Computed values

When the reaction Ge2H6(g) + H* → GeH3* + GeH4(g) (exchange with a surface group; the molecule's Ge atom gives one of its own H atoms to the leaving group, and takes the surface's) at a surface Si atom on Si(001)-2x1:H (2.36 nm² cell) is calculated with transition-state theory on rev-vdW-DF2//r2SCAN+rVV10 (remark: not checked against measurements; a lower path may exist), the log10[k(800 °C)/s⁻¹], starting from the adsorbed state is 5.8.